compound & space group & method & remark & magnetization M [μB per atom] \\
\hline
CuZnGeO4 & C2221 & DFT-HSE06 & the magnetic order is undecided & 0.14 \\
Ag$_{8}$InAl$_{6}$MoF$_{32}$ & P$\bar{1}$, no. 2 & DFT-r2SCAN & the magnetic order is undecided & 0.06 \\
Lu$_{3}$InCr$_{6}$O$_{24}$ & C2, no. 5 & DFT-r2SCAN & - & 0.00 \\
Fe$_{6}$GeSb$_{3}$ & R3m, no. 160 & DFT-r2SCAN & - & 1.50 \\
CdIn$_{2}$SnN$_{4}$ & I$\bar{4}$, no. 82 & r2SCAN+rVV10 & - & 0.00 \\
Sr$_{12}$CoMo$_{11}$O$_{48}$ & C2, no. 5 & r2SCAN+U & - & 0.01 \\
LaZrGe2 & P21/m & r2SCAN+rVV10 & - & 0.00 \\
HfOsIrIn & F-43m & DFT-r2SCAN & - & 0.00 \\
BaCeTiN$_{3}$ & P2$_{1}$/c, no. 14 & DFT-r2SCAN & the magnetic order is undecided & 0.17 \\
La$_{3}$Bi$_{2}$Se & P$\bar{3}$m1, no. 164 & r2SCAN+rVV10 & - & 0.00 \\
Fe$_{3}$Co$_{4}$Ga & Im$\bar{3}$m, no. 229 & DFT-r2SCAN & - & 1.86 \\
MgGe$_{2}$Si$_{6}$Se$_{2}$ & P$\bar{3}$m1, no. 164 & r2SCAN+rVV10 & - & 0.00 \\
MnSnO$_{4}$ & Cmmm, no. 65 & r2SCAN+U & - & 0.00 \\
LiBa$_{2}$Ag$_{16}$ & R3m, no. 160 & DFT-r2SCAN & - & 0.00 \\
Ca$_{2}$MgTeSe$_{2}$ & Immm, no. 71 & r2SCAN+rVV10 & - & 0.00 \\
NaGdSi$_{2}$N$_{4}$ & Pca2$_{1}$, no. 29 & DFT-HSE06 & the magnetic order is undecided & 0.88 \\
Ba$_{2}$HfTe$_{4}$ & Pbam, no. 55 & r2SCAN+rVV10 & - & 0.00 \\
Ba$_{16}$AgAl$_{6}$NbSb$_{8}$S$_{40}$ & Cm, no. 8 & HSEsol & - & 0.00 \\
Cs2S3O10 & P-1 & r2SCAN+rVV10 & - & 0.00 \\
Sr$_{16}$Bi$_{2}$Zr$_{3}$Ti$_{11}$O$_{48}$ & P1, no. 1 & r2SCANh & - & 0.00 \\
WRe & P4$_{2}$/mmc, no. 131 & DFT-r2SCAN & - & 0.00 \\
TiSb$_{2}$ & C2/m, no. 12 & DFT-PBEsol & - & 0.00 \\
α-Sr2VO4 & I4/mmm & DFT-r2SCAN & the magnetic order is undecided & 0.14 \\
orthorhombic PtGe & - & r2SCAN+rVV10 & - & 0.00 \\
Ge$_{12}$Si$_{5}$ & Fd$\bar{3}$m, no. 227 & DFT-HSE06 & - & 0.00 \\
V$_{3}$Mn$_{5}$Si$_{16}$ & Fmmm, no. 69 & DFT-r2SCAN & - & 0.08 \\
NiZn$_{3}$ & Pm$\bar{3}$m, no. 221 & DFT-r2SCAN & - & 0.00 \\
Y3BiO7 & P-1 & DFT-r2SCAN & - & 0.00 \\
SrLaInS$_{4}$ & P2$_{1}$, no. 4 & r2SCAN+rVV10 & - & 0.00 \\
Ba3P6O6N8 & P-3 & r2SCAN+rVV10 & - & 0.00 \\
CuGeAsS & R3m, no. 160 & DFT-r2SCAN & - & 0.00 \\
Mg2TaB4 & R-3m & DFT-r2SCAN & - & 0.00 \\